DFT results

* CuRh5Y6(010) surface [#65], 7.2 Å thick: r2SCAN (remark: doubtful) electronic DOS in a window of about ±0.2 eV centered on the Fermi energy 0.612 states/eV per atom
* Ca2Ir2InSn3 [Cm], (010) surface, 10.8 Å film: SOGGA electronic DOS in a window of about ±0.2 eV centered on the Fermi energy 0.592 states/eV per atom
* Cu2SiS3, (010)-oriented slab, ~11 Å thick, indexed on the ordered crystal's axes, outermost S replaced by Te: TASK electronic DOS in a window of about ±0.2 eV centered on the Fermi energy 0.124 states/eV per atom
* ZrScN2 [#166]: r²SCAN+SOC electronic DOS in a window of about ±0.2 eV centered on the Fermi energy 0.241 states/eV per atom, mean Fermi velocity ⟨v_F⟩ 8.175 10⁵ m/s
* AlAg5 [#189]: WC electronic DOS in a window of about ±0.2 eV centered on the Fermi energy 0.282 states/eV per atom
* Ga2AuPt2(100) surface [#127], 11.1 Å thick: HSE06 electronic DOS in a window of about ±0.2 eV centered on the Fermi energy 0.251 states/eV per atom
* AlGa2CuSr [#119]: HSE06 electronic DOS in a window of about ±0.2 eV centered on the Fermi energy 0.286 states/eV per atom
* WGe2, (101) film, about 12 Å thick: LDA electronic DOS in a window of about ±0.2 eV centered on the Fermi energy 0.407 states/eV per atom
* MnFe2Co2 [Fmmm], (001) surface, 9.9 Å film: r2SCAN electronic DOS in a window of about ±0.2 eV centered on the Fermi energy 0.577 states/eV per atom, degree of spin polarisation around E_F -49.22 %, maximum atom-resolved spin moment 3.546 μB
* GaNi4Ta(010) surface [#12], 3.9 Å thick: HSE06 electronic DOS in a window of about ±0.2 eV centered on the Fermi energy 0.466 states/eV per atom
* V2PtS6 [#12], 2D form, number of layers: 2: LDA electronic DOS in a window of about ±0.2 eV centered on the Fermi energy 0.208 states/eV per atom
* FeTi5N6(010) surface [#12], 8.9 Å thick: r2SCAN (remark: not the ground state) electronic DOS in a window of about ±0.2 eV centered on the Fermi energy 0.328 states/eV per atom, degree of spin polarisation around E_F 6.44 %, maximum atom-resolved spin moment 3.260 μB
* WNb [#129]: HSE06 electronic DOS in a window of about ±0.2 eV centered on the Fermi energy 0.522 states/eV per atom, mean Fermi velocity ⟨v_F⟩ 8.236 10⁵ m/s
* Y4LaP5 [#71]: r²SCAN+SOC electronic DOS in a window of about ±0.2 eV centered on the Fermi energy 0.065 states/eV per atom
* Pt6ScMg8(0001) surface [#148], 10.8 Å thick: rMS-RPBEl electronic DOS in a window of about ±0.2 eV centered on the Fermi energy 0.454 states/eV per atom
* AlCu3Ni4(100) surface [#139], 9.0 Å thick: PBEsol electronic DOS in a window of about ±0.2 eV centered on the Fermi energy 0.744 states/eV per atom
* Ga2Au2Y(100) surface [#129], 10.6 Å thick: MS1 electronic DOS in a window of about ±0.2 eV centered on the Fermi energy 0.490 states/eV per atom
* In2Au3Sb(010) surface [#63], 7.4 Å thick: HSE06 (remark: doubtful) electronic DOS in a window of about ±0.2 eV centered on the Fermi energy 0.391 states/eV per atom
* Al4Ni2Ru3Nb [#38]: r²SCAN-L electronic DOS in a window of about ±0.2 eV centered on the Fermi energy 0.518 states/eV per atom
* Sn4PdIr2 [#166]: PBEsol electronic DOS in a window of about ±0.2 eV centered on the Fermi energy 0.420 states/eV per atom, Hill-averaged shear modulus G_H 46.07 GPa, polycrystalline Young's modulus (Hill) 124.2 GPa, stiffness matrix element C11 179.8 GPa, stiffness matrix element C12 122.3 GPa, stiffness matrix element C13 98.36 GPa
* ZnNiBe6 [#166]: r2SCAN electronic DOS in a window of about ±0.2 eV centered on the Fermi energy 0.185 states/eV per atom
* NiHf2GeSi(010) surface [#12], 3.9 Å thick: r2SCAN electronic DOS in a window of about ±0.2 eV centered on the Fermi energy 0.619 states/eV per atom
* Sc2MgBr6 [#12], 2D form, number of layers: 2: rVV10 electronic DOS in a window of about ±0.2 eV centered on the Fermi energy 0.684 states/eV per atom
* AuPd2La [#51]: SOGGA electronic DOS in a window of about ±0.2 eV centered on the Fermi energy 0.312 states/eV per atom